Computed values

Ag<sub>2</sub>PSe<sub>4</sub> (Cmcm, #63)
functional: r²SCAN
states at the Fermi level per eV per atom of its element (Ag 4d): 0.20
states at the Fermi level per eV per atom of its element (P 3p): 0.026
states at the Fermi level per eV per atom of its element (Se 4p): 0.83

AgCLa<sub>2</sub>Os (P4/mmm, #123)
functional: r²SCAN
states at the Fermi level per eV per atom of its element (La 5d): 0.58
states at the Fermi level per eV per atom of its element (La 4f): 0.063
states at the Fermi level per eV per atom of its element (Os 5d): 0.50
states at the Fermi level per eV per atom of its element (Ag 4d): 0.049
states at the Fermi level per eV per atom of its element (C 2p): 0.12